Calculations on Cs2Hg3I8 (space group Cm) with r2SCAN+rVV10 (remark: without LO-TO splitting) yield a highest zone-center phonon frequency of 158 cm⁻¹.